{"compound": "O at an interstitial site in amorphous In-Ga-Zn oxide (In:Ga:Zn = 1:3:6 at. ratio)", "system": "at a site where it rests at charge 0 as a peroxide ion, with O bonded to Ga at 1.92 Å, Zn at 2.23 Å, and O bonded to Ga at 1.92 Å, Ga at 1.94 Å, Fermi level at the conduction band minimum, against ½O2", "method": "DD-PBE0", "remark": "a learned potential made the glass; not checked against measurements, and a related check on crystals missed; a single hole may be bound too weakly; one site in one model; a lower form of another sort isn't counted", "E^f (q = -1) [eV]": -0.02}
{"compound": "Cl at an interstitial site in amorphous In-Ga-Zn oxide (In:Ga:Zn = 2:2:1 at. ratio)", "system": "at a site where it rests at charge -1 as a chloride ion, with Cl bonded to Ga at 2.30 Å, In at 2.64 Å, In at 2.80 Å, Fermi level at the conduction band minimum, against ½Cl2", "method": "r²SCAN", "remark": "a learned potential made the glass; not checked against measurements; one site in one model", "E^f (q = -1) [eV]": -0.99}
{"compound": "BH adsorbed on the Ir (211) facet", "method": "optB88-vdW//rev-vdW-DF2", "remark": "the same calculation in rev-vdW-DF2 missed its lab check", "formation energy relative to BH₃(g) and H₂(g) [eV]": -2.33}
{"compound": "substitutional chlorine impurity (Cl_O) in amorphous InGaZnO₄ prepared by melt quenching at 3 K/ps", "system": "mean over sites, Fermi level at the conduction band minimum, against ½Cl2 and ½O2", "method": "HSE06 (relaxed in HSE06)", "remark": "a learned potential made the glass; not checked against measurements; some of its traps are shallow in r2SCAN, and may ionise in a larger cell", "E^f (q = -1) [eV]": 3.40}
{"compound": "SiCl3 adsorbed on Si-terminated PtSi(011) (axes b < a < c)", "method": "rev-vdW-DF2", "remark": "this method missed its lab check", "formation energy E_f with respect to gaseous HCl, SiH₄ and H₂ [eV]": -3.49}
{"compound": "interstitial O in amorphous Ga2O3", "system": "at a site where it rests at charge 0 as a peroxide ion, with O bonded to Ga at 1.95 Å, Ga at 2.01 Å, and O bonded to Ga at 2.02 Å, Ga at 2.13 Å, Fermi level at the conduction band minimum, against ½O2", "method": "HSE06 (relaxed in HSE06)", "remark": "a learned potential made the glass; not checked against measurements, and a related check on crystals missed; one site in one model", "E^f (q = 0) [eV]": 1.28, "E^f (q = -1) [eV]": 0.30, "E^f (q = -2) [eV]": -1.73}
{"compound": "atomic H coadsorbed with 7.1 preadsorbed Cl atoms per nm² on Mo(110)", "system": "1.12 nm² cell", "method": "optB88-vdW//rev-vdW-DF2", "remark": "the same calculation in rev-vdW-DF2 missed its lab check on clean surfaces", "formation energy relative to H₂(g) [eV]": -0.22, "change in E_ads with respect to the pristine surface (positive = less strongly bound) [eV]": 0.45}
{"compound": "CHCHCH on N/Ti-terminated TiN(100)", "method": "optB88-vdW//rev-vdW-DF2", "remark": "the same calculation in rev-vdW-DF2 missed its lab check", "formation energy relative to CH₄(g) and H₂(g) [eV]": 4.49}
{"compound": "interstitial N₂ in amorphous In-Ga-O (In:Ga = 1:2)", "system": "at a site beside a void where it rests at charge 0 as an N2 molecule, with N bonded to no metal, and N bonded to no metal, Fermi level at the conduction band minimum, against N2 gas", "method": "HSE06 (relaxed in HSE06)", "remark": "a learned potential made the glass; not checked against measurements; without dispersion; one site in one model", "E^f (q = 0) [eV]": 1.60}
{"compound": "O-site N dopant in amorphous InGaZnO (In/Ga/Zn = 4/1/1)", "system": "at an O site originally bonded to Ga at 1.82 Å, In at 2.11 Å, In at 2.17 Å, Fermi level at the conduction band minimum, against ½N2 and ½O2", "method": "HISS", "remark": "a learned potential made the glass; not checked against measurements, and a related check on crystals missed; a single hole may be bound too weakly; one site in one model", "E^f (q = 0) [eV]": 4.93}
{"compound": "O at an interstitial site in amorphous In-Ga-Zn oxide (In:Ga:Zn = 1:3:2 at. ratio)", "system": "at a site where it rests at charge 0 as a peroxide ion, with O bonded to Ga at 1.87 Å, Zn at 2.06 Å, Zn at 2.44 Å, and O bonded to Zn at 1.94 Å, Zn at 1.99 Å, Fermi level at the conduction band minimum, against ½O2", "method": "DD-PBE0", "remark": "a learned potential made the glass; not checked against measurements, and a related check on crystals missed; one site in one model", "E^f (q = 0) [eV]": 1.07, "E^f (q = -2) [eV]": -2.05}
{"compound": "CO-precovered Rh(111) (7.9 CO per nm²) with adsorbed SiH", "system": "1.01 nm² cell", "method": "r2SCAN+rVV10//rev-vdW-DF2", "remark": "the same calculation in rev-vdW-DF2 missed its lab check on clean surfaces; the slab's lower magnetic state isn't used", "formation energy relative to SiH₄(g) and H₂(g) [eV]": -1.60, "change in E_ads with respect to the pristine surface (positive = less strongly bound) [eV]": 0.41}
{"compound": "atomic C adsorbed on Al/Sc-terminated Al3Sc(111) precovered with 13.8 N per nm²", "system": "1.16 nm² cell", "method": "r2SCAN+rVV10//rev-vdW-DF2", "remark": "the same calculation in rev-vdW-DF2 missed its lab check on clean surfaces; the surface itself rearranges; the layer rearranges into a higher form than its reference, and a lower one may exist; an adsorbed atom has sunk below the surface; an adsorbed state may be short-lived; the layer has a lower arrangement that the search missed; the layer is metastable", "formation energy relative to CH₄(g) and H₂(g) [eV]": 2.89, "change in E_ads with respect to the pristine surface (positive = less strongly bound) [eV]": 1.39}
{"compound": "an O vacancy near the interface of amorphous HfO2 on amorphous InGa3Zn2O8", "system": "4.0 Å into the amorphous InGa3Zn2O8 from interface 2, at a site bonded to 1 Ga + 3 In, Fermi level at the VBM of amorphous InGa3Zn2O8, against O2 molecules", "method": "r²SCAN", "remark": "one site in one model; includes a wider rearrangement of the stack; not converged with the cell's size; not checked against measurements", "defect formation energy E_f for q = 0 [eV]": 2.97}
{"compound": "Ir(CH3C(O)CHC(CH2)O)(acac)2 adsorbed on Al/Ir-terminated IrAl(110)", "system": "acac: acetylacetonate", "method": "r2SCAN+rVV10//rev-vdW-DF2", "remark": "the same calculation in rev-vdW-DF2 missed its lab check", "formation energy ΔE_f with respect to solid iridium and gaseous CH₄, H₂O and H₂ [eV]": 16.35}
{"compound": "SiH adsorbed on the Ru (101̄5) facet", "method": "r2SCAN+rVV10//rev-vdW-DF2", "remark": "the same calculation in rev-vdW-DF2 missed its lab check", "formation energy relative to SiH₄(g) and H₂(g) [eV]": -2.76}
{"compound": "interstitial H in amorphous In-Zn oxide (In:Zn = 1:5)", "system": "mean over sites, Fermi level at the conduction band minimum, against ½H2", "method": "DD-PBE0", "remark": "a learned potential made the glass; not checked against measurements", "E^f (q = +1) [eV]": -0.55, "formation energy E_f of the -1 charge state (-1 state restricted to the hydride) [eV]": 0.79}
{"compound": "CH₃N(CH₂)CH₃ adsorbed on the Cu (111) facet", "method": "r2SCAN+rVV10//rev-vdW-DF2", "remark": "the same calculation in rev-vdW-DF2 missed its lab check", "formation energy E_f with respect to gaseous CH₄, NH₃ and H₂ [eV]": 3.02}
{"compound": "O-site N dopant in amorphous InGaZnO (In/Ga/Zn = 3/2/1)", "system": "at an O site originally bonded to Ga at 1.89 Å, Zn at 1.94 Å, In at 2.18 Å, In at 2.49 Å, Fermi level at the conduction band minimum, against ½N2 and ½O2", "method": "HISS", "remark": "a learned potential made the glass; not checked against measurements, and a related check on crystals missed; a single hole may be bound too weakly; one site in one model", "E^f (q = 0) [eV]": 4.82}
{"compound": "C interstitial near the SiO₂/4H-SiC(112̄0) interface", "system": "0.9 Å into the amorphous SiO2 from interface 1, bonded to 1 C + 2 Si at charge +2, bonded to 1 C + 2 Si at charge -2, Fermi level at the VBM of 4H-SiC, against graphite", "method": "HSE06", "remark": "one site in one model; includes a wider rearrangement of the stack; not checked against measurements", "defect formation energy E_f for q = 0 [eV]": 4.19}
{"compound": "atomic Si adsorbed on Mo/Si-terminated tetragonal MoSi2(110)", "method": "optB88-vdW//rev-vdW-DF2", "remark": "the same calculation in rev-vdW-DF2 missed its lab check", "formation energy relative to SiH₄(g) and H₂(g) [eV]": -0.44}
{"compound": "interstitial F in amorphous In-Ga oxide (In:Ga = 2:1)", "system": "at a site where it rests at charge -1 as a fluoride ion, with F bonded to Ga at 1.98 Å, In at 2.21 Å, In at 2.35 Å, Fermi level at the conduction band minimum, against ½F2", "method": "HISS", "remark": "a learned potential made the glass; not checked against measurements; one site in one model", "E^f (q = -1) [eV]": -4.16}
{"compound": "CHC(C)CHCHC/NiSi₂(111) (Si-terminated)", "method": "rev-vdW-DF2", "remark": "this method missed its lab check; the surface itself rearranges", "formation energy relative to CH₄(g) and H₂(g) [eV]": 8.89}
{"compound": "Cl on O's site in amorphous In-Ga-Zn oxide (In:Ga:Zn = 5:1:3)", "system": "at an O site originally bonded to Zn at 2.10 Å, In at 2.10 Å, In at 2.12 Å, In at 2.33 Å, Fermi level at the conduction band minimum, against ½Cl2 and ½O2", "method": "HSE06 (relaxed in HSE06)", "remark": "a learned potential made the glass; not checked against measurements; one site in one model", "E^f (q = +1) [eV]": 1.39}